DFT results

Ni diffusion along the fcc Al Σ3[1-10](111) STGB by GGA-PBEsol (remark: the same calculation in r2SCAN missed its lab check) -> vacancy-mediated migration barrier of substitutional Ni on Al sites along [1-10], as an Ni–vacancy pair 0.88 eV, vacancy-mediated migration barrier of substitutional Ni on Al sites along [11-2], as an Ni–vacancy pair 0.88 eV, nickel interstitial or interstitialcy migration barrier in the [1-10] direction 0.62 eV, nickel interstitial or interstitialcy migration barrier in the [11-2] direction 0.62 eV